Simulation summary

IrPtCu3Al5 (P4mm)
functional: DFT-PBEsol
density of states within about 0.2 eV of the Fermi level: 0.362 states/eV per atom

Ca2MnSbO6 (C2/m), sheared by +3.6% between the [001] and [010] axes
functional: DFT-HSE06
remark: not the ground state
calculated band gap: 2.54 eV

YCo2B2 (I4/mmm)
functional: DFT-HSE06
density of states within about 0.2 eV of the Fermi level: 0.239 states/eV per atom

Fe2NiZnC (P4/mmm), 120° spiral spin structure
functional: AM05
magnetic moment: 0.00 μB/atom

CaLaSe2 (P4/mmm)
functional: PBEsol+SOC
density of states within about 0.2 eV of the Fermi level: 0.347 states/eV per atom
mean Fermi velocity: 6.924 10⁵ m/s
shear modulus (Hill average): 36.38 GPa
Young's modulus (Hill average): 92.01 GPa
elastic constant C11: 111.5 GPa
elastic constant C12: 67.24 GPa

Rh2Cd3 (P-3m1)
functional: MACE-MPA-0 (machine-learned potential)
volume: 19.9 Å³/atom

KLaTi2O6 (P4/mmm)
functional: DFT-r2SCAN
formation energy: -3.40 eV/atom

γ-Ni, under uniaxial strain of +1.5% in the [111] direction
functional: DFT (LDA)
magnetic moment: 0.58 μB/atom
measured: unstrained Ni (fcc, Fm-3m): saturation moment per atom 0.604 μB